DFT results

Q: What does transition-state theory on rev-vdW-DF2//r2SCAN+rVV10 give for isopropoxodimethylaluminium adsorbed on a-Al₂O₃ with a surface OH coverage of 7.2 per nm² (cell footprint 1.11 nm²) (remark: not checked against measurements; includes a surface proton's move; one patch of a glass that a learned potential made; the slab has a lower form)?
A: The Arrhenius desorption activation energy of the intact molecule at 250 °C is 2.15 eV, the lg(k_des/s⁻¹), molecular desorption, T = 150 °C is -4.4, the lg(k_des/s⁻¹), molecular desorption, T = 250 °C is 0.5, the lg(k_des/s⁻¹), molecular desorption, T = 350 °C is 3.8 and the lg(k_des/s⁻¹), molecular desorption, T = 450 °C is 6.2.

Task: estimate the HSE06-D3(BJ)//r2SCAN+rVV10 result for the etch step (*O)2GeF2 + H2O(g) → (*O)GeF2(OH) + *OH (H2O breaking the Ge-O back bond; once the site has reacted with 1 HF; Ge in place of the reacting Si atom) on α-cristobalite SiO₂ cut along the (101) plane and hydroxylated to 4.9 Q³ Si–OH groups per nm² (computational cell spanning 1.63 nm² in the surface plane) (remark: r2SCAN+rVV10 missed its lab check on barriers).
Answer: E_act (adsorbed reactants → TS) 0.67 eV, transition state energy ETS referenced to the free reactants 0.23 eV, reverse barrier 0.24 eV and overall reaction barrier, taken as the greatest climb from any state to one after it 0.67 eV

Q: What does LDA give for wurtzite-structure AlN containing 37.5 at.% zinc and 12.5 at.% molybdenum relative to total cations (relaxed lattice parameters and positions (zero stress), one Al₂₄Zn₁₈Mo₆N₄₈ SQS, no configurational averaging) (remark: not checked against measurements; only r2SCAN+rVV10 found the lowest electronic state; an electronic state is unsure)?
A: The a-axis lattice parameter is 3.173 Å and the lattice parameter c is 5.057 Å.

Q: What does r2SCAN give for an In atom (neighbours O at 2.11, 2.11, 2.13, 2.13 and 2.18 Å; nearest metal Zn at 3.00 Å; 3.53 Å from the defect) at interstitial H (charge 0; as H on metal; nearest metals Zn at 1.7 Å, Zn at 2.1 Å, Zn at 2.5 Å, Zn at 2.8 Å and Zn at 3.1 Å) in amorphous In-Zn oxide (In:Zn = 1:3) (remark: a learned potential made the glass; the structure isn't a minimum in HSE06; this form is never the stable one in HSE06)?
A: The s-like net spin within the atom's PAW radius is -0.001 electrons, the p-orbital spin population in the atom's PAW sphere is -0.001 electrons and the l = 2 spin population in the atom's PAW augmentation sphere is 0.001 electrons.

Q: What does RPBE//rev-vdW-DF2 give for single-atom B adsorbate on the Ru(10-11) facet (remark: the same calculation in rev-vdW-DF2 missed its lab check)?
A: The formation energy with BH₃(g) and H₂(g) as reference states is -1.93 eV.

Task: estimate the DD-PBE0 on r2SCAN+rVV10 geometries result for Ga-doped rutile TiO₂ with 2 Ga replacing Ti and 1 O vacancy per 8 formula units (most stable candidate in the search, (101) layer of P1 symmetry locked in plane to the MoO₂ lattice) (remark: not checked against measurements; for one orientation of the dopants).
Answer: theoretical bandgap energy 3.76 eV

Task: estimate the r2SCAN result for diffusion of S along the Σ9 (221)[1-10] symmetric tilt grain boundary of fcc Cu (remark: this method missed its lab check).
Answer: activation energy for diffusion along [1-10] (including any defect formation energy) 0.66 eV, activation energy for diffusion along [11-4] (including any defect formation energy) 0.99 eV, minimum activation energy over directions, referenced to bulk diffusion -0.81 eV and ΔQ + E_seg for the direction of lowest activation energy, with ΔQ = Qgb − Q_bulk -1.56 eV

Q: What does PBEsol on HSE06 geometries give for V_N in sinoite (Si₂N₂O) (charge +2, spin 1/2, about C1 symmetry, nucleus: Si with 1 O at 1.67 Å and 3 N at 1.71 to 1.72 Å, 5.17 Å from the atom with the most spin) (remark: this charge is never the stable one; the isotropic part lacks core polarization)?
A: The isotropic ²⁹Si hyperfine parameter A_iso is -10.3 MHz and the axial component b of the ²⁹Si hyperfine tensor (A∥ = a + 2b) is -1.18 MHz.

Task: estimate the r2SCAN result for an O atom (bonded to 1 In, 1 Ga and 2 Zn; to 1 In and 2 Zn without the defect; 3.06 Å from the defect) at interstitial H (charge -1; as H on metal; nearest metals Zn at 1.7 Å, In at 1.8 Å, Zn at 2.8 Å, In at 2.8 Å and Ga at 2.9 Å) in amorphous InGaZnO₄ (a-InGaZnO₄) (remark: not checked against measurements; a learned potential made the glass; usually not the lowest form at this charge; without the cell's charged background, about 0.2 eV higher per unit of positive charge; with the core hole its sign may differ).
Answer: O 1s binding energy shift without final-state effects, relative to the O average in the defect-free film -0.37 eV and O 1s binding energy shift in the initial-state approximation, relative to the same atom without the defect 0.14 eV

Q: What does PBEsol on rescaled r2SCAN geometries give for an isolated [0001] nanowire with a diameter of 1.5 nm, made of hexagonal Os (P6₃/mmc, no. 194) (longitudinal transport at 300 K, 54 atoms per period) (remark: not checked against measurements; functionals differ widely on its moments; the k-mesh may miscount a channel)?
A: The ballistic conductance at E − EF = -0.2 eV is 23.8 G₀, the ballistic conductance at E − EF = -0.1 eV is 24.8 G₀, the ballistic conductance at E − EF = +0.1 eV is 23.0 G₀ and the ballistic conductance at E − EF = +0.2 eV is 27.0 G₀.

Task: estimate the r2SCAN+rVV10 result for lone Al atom on a substrate-free pristine 1T-ZrS₂ single layer (remark: not checked against measurements; may not be converged).
Answer: barrier to cross the sheet from its landing position 2.88 eV

Task: estimate the r2SCAN+rVV10 result for the reaction Si3H8(g) + H* → Si2H5* + SiH4(g) (exchange with a surface group; the molecule's Si atom gives one of its own H atoms to the leaving group, and takes the surface's) at a surface Si atom at a step's edge on hydrogen-terminated Si(001)-2×1 surface with SB steps in the non-rebonded configuration (cell cross-section 4.73 nm² parallel to the surface).
Answer: R(Si-Si) in the transition-state geometry, new bond 3.14 Å, TS bond distance Si-H, shorter of the two bonds formed in the reaction 1.60 Å, TS bond distance Si-H, longer of the two bonds formed in the reaction 2.24 Å, transition-state interatomic distance of the Si–Si bond broken in the reaction 2.82 Å, R(Si-H) in the transition-state geometry, shorter of the two bonds broken 1.52 Å and TS bond length of the longer of the two Si–H bonds that are cleaved 1.70 Å

Q: What does r2SCAN-D4//ωB97X-D3(BJ) give for the gas-phase dissociative electron attachment e⁻ + Mo(NtBu)H → MoH + NtBu⁻ (remark: not checked against measurements)?
A: The minimum energy thermochemically required for the reaction at 0 K is 3.65 eV.

Task: estimate the DD-PBE0 on HSE06 geometries result for the (C_N–C_Si) defect complex in beta-Si₃N₄ (charge 0, spin 1/2, on the N site with 3 Si at a mean 1.73 Å, about Cs symmetry, nucleus: Si with 3 N at 1.72 to 1.75 Å and 1 C at 1.86 Å, 1.86 Å from the atom with the most spin) (remark: the isotropic part lacks core polarization).
Answer: isotropic ²⁹Si hyperfine parameter A_iso 41.1 MHz and axial component b of the ²⁹Si hyperfine tensor (A∥ = a + 2b) -1.70 MHz

Q: What does LDA on r2SCAN+rVV10 geometries give for a free-standing (100) film of 4 cation layers cut from polar orthorhombic (Pca21) Hf0.5Zr0.5O2 (polar axis c, Hf and Zr in alternate planes, with 2 × (O replaced by 2 F) on each face per 26 Å² cell) (remark: not checked against measurements)?
A: The surface energy σ (mean of both faces, relative to the crystal and free HF and H2O at 0 K) is -1.15 J m-2, the energy above the monoclinic bulk (space group P21/c), with HF and H₂O referenced to the free molecules at 0 K is -415.5 meV per cation, the bulk energy difference ΔE, parent phase minus monoclinic (P21/c) phase is 43.3 meV per cation, the E_sub per substitution of 2 F for one O on the pristine slab, using HF and producing H₂O (negative when energetically favoured) is -2.342 eV and the vacuum level difference between the polar faces (positive minus negative) is -0.03 eV.

Task: estimate the PBE0-D3(BJ) result for gaseous Zr(NMe2)3(hmds) (hmds: bis(trimethylsilyl)amido).
Answer: total dipole moment 1.34 D, energy of the highest occupied molecular orbital -5.79 eV, theoretical ε_LUMO − ε_HOMO 5.44 eV, ZPE 1240.8 kJ mol⁻¹, S°(298 K) 831 J/(mol K) and harmonic vibrational frequency of the most intense IR band 881 cm^-1